DFT results

Mo(CH2CHCHCH2)2(CH2CHCCH2) adsorbed on the Mo(110) surface by rev-vdW-DF2 -> shortest Mo-Mo bond length at the adsorbate/surface interface 2.47 Å, closest C(ads)–Mo(surf) contact 2.12 Å, closest H(ads)–Mo(surf) contact 2.07 Å, longest C-H bond length in the adsorbate 1.16 Å, longest C-C bond length in the adsorbate 1.52 Å, longest Mo-C bond length in the adsorbate 2.39 Å